Computed values

formula & symmetry & system & functional & remark & result \\
\hline
N,N'-diisopropyl-N'',N''-dimethylguanidine adsorbed on α-cristobalite SiO2(101) with 4.9 single silanols per nm² & - & coverage 0.61 per nm², reacted: C9H22N3 (with H from the surface, unbound) & r2SCAN+rVV10 & this method missed its lab check; other products may be lower & reactive adsorption energy from the gas (negative if exothermic) -1.52 eV \\
a-Si₂N₂O with NH₂, OH and NH surface densities of 1.7, 3.4 and 3.4 nm⁻² & - & reaction O-H* + PH2(tBu) → O-PH(tBu)* + H2 (PH2(tBu) = (tert-butyl)phosphine), 1.18 nm² cell & optB88-vdW//r2SCAN+rVV10 & not checked against measurements; its edge-sharing tetrahedra may be unusually reactive; one patch of a glass that a learned potential made; the gaseous product is hardly bound there; the slab has a lower form & reaction energy (from the separated reactants to the adsorbed products) -0.23 eV \\
the gas-phase ion-pair formation e⁻ + MnBr2 → MnBr⁺ + Br⁻ + e⁻ & - & - & CCSD(T)//ωB97X-D3(BJ) & not checked against measurements & thermochemical threshold energy at 0 K 8.44 eV \\
amorphous In-Ga-Zn-O (In:Ga:Zn = 2:2:1) & - & In atom (bonded to 6 O; 2.46 Å from the defect) at interstitial H (charge +1; as a hydroxyl; nearest metals Ga at 2.4 Å, In at 2.5 Å, Ga at 2.5 Å, Zn at 2.6 Å and Ga at 2.9 Å) & r²SCAN & such values missed their lab check, which had only other elements; a learned potential made the glass & quadrupole coupling C_Q of ¹¹⁵In -194 MHz; field-gradient asymmetry η 0.67 \\
uncovered (111) face of iridium & - & surface Ir atom (bonded to 9 Ir, and to Cl and Mo of the adsorbate; 0.1 Å above the adsorbate-free surface's top heavy atom; one of 2 alike) beside intact adsorbed MoCl5, coverage 0.98 per nm² & r2SCAN ΔSCF on r2SCAN+rVV10 geometries & its lab check passed, but had no case like this; may be in another magnetic state & core-level Ir 4f7/2 binding energy (from the Fermi level, calibrated to one measured line) 60.38 eV; core-level Ir 4f7/2 binding-energy shift (relative to the substrate's own line) -0.43 eV; initial-state part of the Ir 4f7/2 shift (relative to the substrate's own line) -0.22 eV; final-state (screening) part of the Ir 4f7/2 shift (relative to the substrate's own line) -0.21 eV \\
Si₀.₅Ge₀.₅(100)-2×1 with one H saturating the dangling bond of each dimer atom & - & etch step (*Si)SiF3 + HF(g) → *SiH + SiF4(g) (HF breaking the last Si-Si back bond; once the site has reacted with 2 HF), at the Si that starts bonded to F at 1.58, F at 1.59, F at 1.59 and Si at 2.33 Å, whose 2.33 Å bond breaks, 1.22 nm² cell & rev-vdW-DF2//r2SCAN+rVV10 & r2SCAN+rVV10 missed its lab check on barriers; may include the relief of strain in an etched pit; one random arrangement of the alloy & reverse barrier (from the adsorbed products) 2.67 eV \\
wz-Al₀.₇₅Sc₀.₂₅N with a cation-site La concentration of 8.33% & - & (0001) film at +3% biaxial strain, one quasi-random Al32Sc12La4N48 cell & LDA & not checked against measurements & lattice constant a 3.370 Å; lattice constant c 4.836 Å \\
Cr₂Ta & Fd3̄m & r2SCAN structure & PBEsol + Boltzmann transport with a constant mean free path & not checked against measurements & transverse orbital magnetoresistance Δρ/ρ (averaged over three axes, with field times mean free path at 100 T nm) 0.46 %; transverse orbital magnetoresistance Δρ/ρ (averaged over three axes, with field times mean free path at 1000 T nm) 17 %; longitudinal orbital magnetoresistance Δρ/ρ (averaged over three axes, with field times mean free path at 100 T nm) 0.24 %; longitudinal orbital magnetoresistance Δρ/ρ (averaged over three axes, with field times mean free path at 1000 T nm) 9.6 % \\
free-standing monolayer BiOCl & - & - & G0W0@r2SCAN & - & theoretical band gap 4.82 eV \\
HNMe2 adsorbed on bare InP(110) & - & coverage 0.68 per nm², intact & HSE06-D3//r2SCAN+rVV10 & the same calculation in r2SCAN+rVV10 missed its lab check & adsorption energy (negative if bound) -1.47 eV \\
wurtzite Al0.75Sc0.25N with Ca on 4.17% of the cation sites and Hf on 4.17% of the cation sites & - & stress-free, one quasi-random Al32Sc12Hf2Ca2N48 cell, single domain & r2SCAN+rVV10 & not checked against measurements & elastic constant C11 300 GPa; elastic constant C12 149 GPa; elastic constant C13 129 GPa; elastic constant C33 228 GPa; elastic constant C44 97 GPa \\
initially bare Ge(100), with buckled dimers (p(2×2)), after adsorbing 7.8 F per nm² & - & 1.28 nm² cell & r2SCAN+rVV10 & a rebuilt layer, which a real surface needn't reach & number of broken back bonds in the cell 2 \\